* PtIn$_2$ (101) surface (No. 140), 8.5 Å slab: HSE calculated electronic band gap 0.00 eV
* Y$_2$Sc$_3$AlN$_6$ (No. 6), neutral missing N atom (site 3 of 6), 24-atom simulation cell, with respect to the elemental phases: GGA-PBEsol formation energy 3.31 eV